First-principles data

r2SCAN predicts that BaCd3Sn2O8 in No. 6 has a max. Γ phonon freq. (computed cell) of 601.6 cm⁻¹ and a Ba2SnO4–Cd2SnO4 mixing energy (Pbam endmembers as reference) of 31.11 meV/atom. r2SCAN gives Zr3SnO8 in No. 121 a max. Γ phonon freq. (computed cell) of 716.7 cm⁻¹. MACE-MPA-0 (machine-learned potential) gives SrPtAgGe2 in No. 22 a max. Γ phonon freq. (computed cell) of 180.1 cm⁻¹. MACE-MPA-0 (machine-learned potential) gives Sr2As2O2Se3 in C2/m a max. Γ phonon freq. (computed cell) of 685.3 cm⁻¹. HSE06 gives Mg4Hg2Te3S3 in No. 1 a max. Γ phonon freq. (computed cell) of 351.5 cm⁻¹ and a Mg2HgTe3–Mg2HgS3 mixing energy (Cc endmembers as reference) of 48.31 meV/atom. r2SCAN predicts that KNaCd2As2 in P4mm has a max. Γ phonon freq. (computed cell) of 179.5 cm⁻¹. PBEsol+U predicts that lead titanate in No. 74 has a max. Γ phonon freq. (computed cell) of 755.8 cm⁻¹. r2SCAN predicts that cubic mercury telluride in No. 216 has a max. Γ phonon freq. (computed cell) of 100.4 cm⁻¹. HSE06 gives Sr3GeO in No. 74 a max. Γ phonon freq. (computed cell) of 342.8 cm⁻¹. MACE-MPA-0 (machine-learned potential) predicts that CrAu5 in Cmmm (-1.5% biaxial strain in the (001) plane) has a max. Γ phonon freq. (computed cell) of 175.1 cm⁻¹, an energy difference ΔE with respect to the unstrained lattice of 2.629 meV/atom and an average in-plane stress (σxx + σyy)/2 (tensile > 0) of -1.645 GPa. MACE-MPA-0 (machine-learned potential) gives HfNb3Ru2 in No. 123 a max. Γ phonon freq. (computed cell) of 221.9 cm⁻¹ and a Hf2Ru–Nb2Ru mixing energy (P4/mmm endmembers as reference) of 105.7 meV/atom. r²SCAN+D3(BJ)-ATM gives Rb6OTe2 in No. 164 a max. Γ phonon freq. (computed cell) of 267.8 cm⁻¹. PBEsol predicts that LaScSe2O2 in No. 41 has a max. Γ phonon freq. (computed cell) of 533.4 cm⁻¹. r2SCAN predicts that CdMg2S3 in No. 9 has a max. Γ phonon freq. (computed cell) of 348.8 cm⁻¹. SevenNet-0 (machine-learned potential) gives CaRh3SnGe in No. 187 a max. Γ phonon freq. (computed cell) of 282.9 cm⁻¹. LDA predicts that lanthanum indate in No. 167 has a max. Γ phonon freq. (computed cell) of 652.2 cm⁻¹. r2SCAN predicts that ZnGa2SiAsP3 in Cm has a max. Γ phonon freq. (computed cell) of 469.4 cm⁻¹ and a ZnGa2SiAs4–ZnGa2SiP4 mixing energy (I-42m endmembers as reference) of 4.131 meV/atom. HSE06 gives Cs2Sb2STe2Se in P1 a max. Γ phonon freq. (computed cell) of 347.2 cm⁻¹. PBEsol predicts that Cu2InAlSe4 in No. 82 has a max. Γ phonon freq. (computed cell) of 337.6 cm⁻¹. optB88-vdW predicts that MgHgSiGeAs4 in No. 82 has a max. Γ phonon freq. (computed cell) of 349.5 cm⁻¹ and a MgHgSi2As4–MgHgGe2As4 mixing energy (I-4 endmembers as reference) of -0.284 meV/atom. rVV10 gives aluminum oxychloride in No. 59 a max. Γ phonon freq. (computed cell) of 779.6 cm⁻¹. r2SCAN predicts that Cu2CdGeTe2Se2 in Fmm2 has a max. Γ phonon freq. (computed cell) of 240.9 cm⁻¹. LDA gives KGaTe2 in No. 140 a max. Γ phonon freq. (computed cell) of 232.4 cm⁻¹. SevenNet-0 (machine-learned potential) gives NbAu4 in No. 69 (remark: doubtful: it relaxed to a cell whose proportions differ from the given one's by over 8%) a max. Γ phonon freq. (computed cell) of 174.4 cm⁻¹. r2SCAN predicts that Sr2Ag6AlGa3 in No. 187 has a max. Γ phonon freq. (computed cell) of 266.3 cm⁻¹ and a SrAg3Ga2–SrAg3Al2 mixing energy (P6/mmm endmembers as reference) of 1.831 meV/atom. r2SCAN gives FrCsAt2 in No. 123 a max. Γ phonon freq. (computed cell) of 52.86 cm⁻¹ and a FrAt–CsAt mixing energy (Pm-3m endmembers as reference) of 1.108 meV/atom. LDA gives ZnHgSe2 in No. 8 a max. Γ phonon freq. (computed cell) of 219.6 cm⁻¹ and a ZnSe–HgSe mixing energy (P63mc endmembers as reference) of 20.68 meV/atom. HSE06+D3(BJ) predicts that Zn2TeS in No. 1 has a max. Γ phonon freq. (computed cell) of 343.5 cm⁻¹ and a ZnTe–ZnS mixing energy (R-3m endmembers as reference) of 22.7 meV/atom. PET-OMat-S (machine-learned potential) predicts that MnZn3N in P4/mmm has a max. Γ phonon freq. (computed cell) of 628.7 cm⁻¹. HSE06 gives Hf3ZrN4Se2 in No. 8 a max. Γ phonon freq. (computed cell) of 695.5 cm⁻¹ and a Hf2N2Se–Zr2N2Se mixing energy (P-3m1 endmembers as reference) of 0.224 meV/atom. r2SCAN gives sodium hexachlorozirconate in No. 87 a max. Γ phonon freq. (computed cell) of 336.5 cm⁻¹. PET-OMat-S (machine-learned potential) predicts that LaLu2Ag in No. 99 has a max. Γ phonon freq. (computed cell) of 106.6 cm⁻¹.